First-principles data

Calculations on Zr<sub>4</sub>N<sub>5</sub> (C2/m) with PBEsol yield an electrical resistivity of a square nanowire 8 nm wide at 300 K of 63.7 μΩ·cm.